DFT results

DFT-PBEsol predicts that ZrNiGe [Pnma] has a density of states within about 0.4 eV of the Fermi energy of 0.482 states/eV per atom.
DFT-PBEsol predicts that Ni(Fe) in Nb₅Fe [P4/mmm] (1 in 4) has a density of states within about 0.4 eV of the Fermi energy of 1.039 states/eV per atom, a spin polarization near the Fermi level of 3.71 %, a net μ_spin per cell of 1.147 μB and a maximum local spin moment of 1.072 μB.
DFT-r2SCAN gives VGe [P2₁3] an atomic volume of 14.2 Å³/atom.
DFT-HSE06 gives Rb₂NaLiTe₂ [P-4m2] a computed bandgap of 2.91 eV.
DFT-r2SCAN predicts that Ru(Mg) in layered hexagonal MgMoN₂ (1 in 8) has a lattice parameter a of 2.904 Å, a lattice parameter c of 10.63 Å, a mean dopant-site bond length (CN = 6) of 2.173 Å and a relative change in volume per atom of 0.618 %.
r2SCAN+D3(BJ) gives Se(W)⁰ (site 2 of 3) in TaW₃S₅Se₃ [Cm] (24-atom cell) a mean outward displacement of first-shell atoms from the defect site of 0.119 Å and a displacement d_max of the most displaced host atom of 0.205 Å.
DFT-HSE06 predicts that F(O) (site 2 of 4) in monoclinic LaPO₄ (1 in 16) has a lattice parameter a of 6.639 Å, a unit-cell parameter b of 7.128 Å, a lattice parameter c of 8.460 Å, an average nearest-neighbor distance at the doped site of 1.590 Å and a relative change in volume per atom of 2.452 %.
DFT (LDA) gives ordered CoGa₀.₂₅Al₀.₇₅ [Pmmm] a density of states within about 0.4 eV of the Fermi energy of 0.550 states/eV per atom.
PET-OMat-S (machine-learned potential) predicts that Ni(V) in bcc V (1 in 32) has an energy of substitution of -0.68 eV.
DFT-HSE06 gives Rb3RhCl6 [P-3m1] a lattice parameter a of 7.207 Å, a lattice parameter c of 8.020 Å, a density of 2.633 g/cc, a mean NN distance of 2.632 Å and a ⟨dNN⟩ for Cl of 2.356 Å.
BLYP predicts that Au(Ag) in LaPt₄Ag [F-43m] (1 in 4) has a density of states within about 0.4 eV of the Fermi energy of 0.616 states/eV per atom.
DFT-r2SCAN predicts that Au₂ZnAt₄ (101) [I-42m] (5.7 Å film) has a computed smallest direct gap of 2.460 eV.
HISS gives NbW₂ (100) [Cmmm] (9.5 Å film) a vacuum work function of 4.12 eV.
MACE-MPA-0 (machine-learned potential) predicts that Va(O)⁰ (site 1 of 3) in Sr₃Nb₂O₇ [I4/mmm] (24-atom cell, from the pure elements) has an E_form of 5.73 eV.
DFT-PBEsol gives Hf₄NbZn₅ [P4/mmm] an atomic volume of 17.0 Å³/atom.
DFT-PBEsol gives La₃RhIn₃Sn₂ (10-10) [P-62m] (6.6 Å film) a density of states within about 0.2 eV of the Fermi energy of 0.787 states/eV per atom.